Calculations on the decomposition of chemisorbed or physisorbed CHOH to surface-bound COH and H on Al/Co-terminated CoAl(110) with rev-vdW-DF2 (remark: this method missed its lab check; no saddle, as the path falls straight to the products; the top lies below the separated reactants or products) yield a barrier along the proposed path, relative to the adsorbed reactant of -0.08 eV.
Calculations on H2 on the Si-terminated (021) facet of TiSi2 in the C49 structure (axis convention a < c < b) with rev-vdW-DF2 yield a d(H–H) in the adsorbate of 0.75 Å.
With scalar-relativistic Hartree-Fock, we obtain for an isolated pair of neutral Si and Zn atoms (lowest electronic state found, head-on collision, by centre-of-mass energy) (remark: not checked against measurements) a classical turning point at 1 eV of 1.971 Å, a classical turning point at 3 eV of 1.770 Å, a classical turning point at 10 eV of 1.479 Å, a classical turning point at 30 eV of 1.183 Å, a classical turning point at 100 eV of 0.897 Å and a classical turning point at 300 eV of 0.688 Å.
Calculations on a T-phase (P4mm) BaTiO3 (001) layer between two grounded Pt (001) contacts (TiO2-terminated film of 17 cation planes under -1% biaxial strain, fcc Pt electrodes coherently strained to the film, sharp interfaces, monodomain) with RPBE on r2SCAN+rVV10 geometries (remark: the same calculation in HSE06 missed its lab check; sensitive to the k-mesh; carriers spilled into the film in r2SCAN+rVV10, so barriers and fields reflect a pinned band edge, not the interface) yield an EC − EF at the interface that the polarisation points away from of 0.38 eV, a conduction-band offset from the electrode Fermi level (P toward the interface) of -0.31 eV, a φBp at the interface where P points from the electrode into the film of 1.54 eV and a hole barrier height for polarization directed toward the interface of 2.22 eV.
Calculations on the exchange reaction Co(CH2CHCH2)(CO)3(g) + BH3(g) → CoH(CO)3(g) + BH2CH2CHCH2(g) with ωB97M-V//ωB97X-D3(BJ) (remark: not checked against measurements) yield a ΔH_rxn at 298 K of 45.0 kJ mol⁻¹, a Gibbs free energy of reaction at 100 °C and 1 bar of 27.0 kJ mol⁻¹, a Gibbs free energy of reaction at 200 °C and 1 bar of 21.9 kJ mol⁻¹, a Gibbs free energy of reaction at 300 °C and 1 bar of 16.8 kJ mol⁻¹ and a Gibbs free energy of reaction at 400 °C and 1 bar of 11.6 kJ mol⁻¹.
Calculations on the reaction [C2H5O]* + HfCl4 → Cl* + [C2H5O]HfCl3 at a full inhibitor layer of ethanol (bound by EtOH → C2H5O* + ½ H2; 6.7 per nm²) on clean W(110) surface (surface cell area 1.48 nm², p = 10 Pa) with transition-state theory on optB88-vdW//r2SCAN+rVV10 (remark: not checked against measurements; a higher saddle may lie on the way; a lower path may exist; an unconfirmed saddle; with estimated vibrations) yield a log k (base 10, k in s⁻¹) for the surface reaction from the adsorbed state at 250 °C of -6.3.
With DFT-r2SCAN, we obtain for an O atom (bonded to 1 In, 1 Ga and 1 Zn; 2.89 Å from the defect) at an O vacancy holding two H (charge 0; as two H on metals; the missing O was bonded to 2 Ga and 2 Zn; nearest metals Ga at 1.8 Å, Zn at 2.1 Å, Ga at 2.7 Å, Zn at 2.7 Å and Zn at 3.6 Å) in low-density amorphous InGaZnO4 (5.24 g/cm³) (remark: such values missed their lab check; a learned potential made the glass; includes a lasting rearrangement of the glass) a ¹⁷O quadrupolar coupling constant C_Q of 3.36 MHz and an asymmetry parameter of the nuclear quadrupole interaction of 0.38.
With binary-encounter-Bethe (BEB) theory on Hartree-Fock orbitals with an ωB97M-V threshold, we obtain for gaseous CoFCl (name: chlorofluorocobalt) (remark: not checked against measurements; Hartree-Fock's electronic state may differ from DFT's) a total electron ionization cross section at 12 eV of 0.191 Å², a total electron ionization cross section at 15 eV of 0.919 Å², a total electron ionization cross section at 20 eV of 2.37 Å², a total electron ionization cross section at 30 eV of 4.51 Å², a total electron ionization cross section at 50 eV of 6.44 Å² and a total electron ionization cross section at 70 eV of 7.02 Å².
With harmonic transition-state theory on RPBE//rev-vdW-DF2, we obtain for the reaction Ti(CH3CH(CH3)O)(NH2)* → Ti(CH3CH(CH3)O)(NH)* + H* on N/Ti-terminated TiN(100) (remark: the barrier may be too low, as DFT didn't follow the whole path) a decadic logarithm of the forward rate coefficient in s⁻¹ at 200 °C of 5.2, a decadic logarithm of the forward rate coefficient in s⁻¹ at 300 °C of 6.6, a decadic logarithm of the forward rate coefficient in s⁻¹ at 400 °C of 7.5 and a log₁₀(k_−1/s⁻¹), reverse step, per site with θ = 1 for each reacting adsorbate, T = 300 °C of 11.0.
With RPBE + transition-state theory with r2SCAN vibrations, we obtain for a gold monovacancy in AuAl in P21/m (lattice parameter β = 92 deg) (remark: the same calculation in r2SCAN missed its lab check on diffusion in compounds; a lower path may exist) a log10 of the defect diffusion coefficient along the b axis in cm²/s at 300 °C of -8.5.
Calculations on interstitial Cu in cubic Y2O3 in Ia-3 (with the pure elements as reservoirs) with DFT-HSE06 (remark: a lower state may be missing; not checked against measurements) yield a defect formation energy at mid-gap of 2.09 eV, a most stable charge state with the Fermi level at midgap of 1 e, a defect formation energy at the valence band maximum (q = +3) of -2.36 eV, a defect formation energy at the valence band maximum (q = +2) of -2.07 eV and a defect formation energy at the valence band maximum (q = +1) of -0.74 eV.
With r2SCAN+rVV10//rev-vdW-DF2, we obtain for the reaction Mo(C6H6)(CO)3(g) + 3/4 CH3CH2OH(g) → Mo(s) + 5/4 C6H6(g) + 3/4 CH3CHO(g) + 3/2 CO2(g) (remark: this method missed its lab check, putting depositions too far uphill) a ΔE_elec of reaction of -0.67 eV, a Gibbs free energy of reaction at 200 °C and 1 bar partial pressure of each gas of -1.74 eV, a Gibbs free energy of reaction at 300 °C and 1 bar partial pressure of each gas of -1.95 eV and a Gibbs free energy of reaction at 400 °C and 1 bar partial pressure of each gas of -2.16 eV.
With r2SCAN+rVV10, we obtain for vacancy-compensated Ba-doped Hf0.5Zr0.5O2 (monoclinic, P21/c) with 3.12% Ba on cation sites and 1.56% vacancies on O sites (film constrained in plane to the (111) net of the polar phase, biaxially strained by +3%, own lowest-energy orientation, alloy modeled by one Zr16Hf15BaO63 SQS) (remark: not checked against measurements) an average low-frequency dielectric constant at constant strain of 20.1, a static εzz at fixed strain, z along the film normal, the long axis at about 55° and the twofold axis at about 55° to z, and z within the obtuse angle of 20.7, a mean optical dielectric constant of 4.83, a lowest principal static dielectric constant at constant strain of 16.6, an intermediate principal component of the static permittivity tensor (clamped) of 21.1 and a highest principal static k value at fixed strain of 22.6.
Calculations on Ge migration by the vacancy mechanism in wurtzite GaN in P63mc (path: the lowest for long-range travel within one plane, on Ga's site, paired with a vacancy of Ga, charge -2) with DFT-HSE06 (remark: a rival form or path lies close; not checked against measurements) yield a ΔVm (> 0 if the migration barrier rises under compression) of -4.4 Å^3, a dE_m/dε for in-plane biaxial strain, (001) plane (ε > 0 in tension) of 89 meV/%, a smallest signed change in migration barrier per unit tensile strain over all orientations, uniaxial stress along [100] of -24 meV/% and an upper limit over orientations of the slope of hopping barrier versus tensile strain, uniaxial loading along [100] of 139 meV/%.
With rev-vdW-DF2, we obtain for adsorbed AlBr2I on Al-terminated Al3Ti(110) an adsorption zero-point energy difference, adsorbed minus free state of 0 eV, a net QTAIM charge on the adsorbate of -1.20 e, an adsorption-induced work function change at a coverage of one adsorbate per 1.4 nm² of 0.52 eV and a highest adsorbate normal-mode frequency (harmonic approximation) of 296 cm⁻¹.
Calculations on BHN(C(CH3)(NCH3))(CH3)* + H* formation from BH2N(C(CH3)(NCH3))(CH3)* on a (10-15)-oriented Ru surface with harmonic transition-state theory on r2SCAN+rVV10//rev-vdW-DF2 (remark: the same calculation in rev-vdW-DF2 missed its lab check on barriers) yield a decadic logarithm of the forward rate coefficient in s⁻¹ at 200 °C of 12.3, a decadic logarithm of the forward rate coefficient in s⁻¹ at 300 °C of 12.5, a decadic logarithm of the forward rate coefficient in s⁻¹ at 400 °C of 12.6 and a common logarithm of the reaction probability per molecule striking the surface from the gas at 300 °C of 0.0.